Computed values

Mg3Hg3Se5Te [P3m1] by MACE-MPA-0 (machine-learned potential) → heat of formation -0.69 eV atom⁻¹
V2MoSe6 [P-1] by r2SCAN (remark: doubtful: it includes the strain energy of another functional's geometry) → heat of formation -0.70 eV atom⁻¹
gold indium antimonide Au3InSb2 [Cmcm] by HSE06 (remark: doubtful: it includes the strain energy of another functional's geometry) → heat of formation -0.09 eV atom⁻¹
Ta-Pd-Zn compound TaPd5Zn4 [P4/mmm] by MACE-MPA-0 (machine-learned potential) → heat of formation -0.52 eV atom⁻¹
sodium lutetium scandium telluride Na2LuScTe4 [P2/m] by PBEsol → heat of formation -1.20 eV atom⁻¹
AgCu3Au3 [I4mm] by MACE-MPA-0 (machine-learned potential) → heat of formation 0.00 eV atom⁻¹
KAu2AsO4 [I222] by PBEsol → heat of formation -0.82 eV atom⁻¹
Sc-Pd-Cd compound ScPd2Cd [Fm-3m] by HSE06 → heat of formation -0.87 eV atom⁻¹